With DFT-LDA, we obtain for NiPTe [P3m1] a density of states N(E) averaged over approximately EF ± 0.2 eV of 0.399 states/eV per atom and an average electron speed at the Fermi level of 7.734 10⁵ m/s.
With HSE, we obtain for B20 PtAl ((111)-plane biaxial strain: -1.6%) a volume per atom of 14.2 Å³ per atom.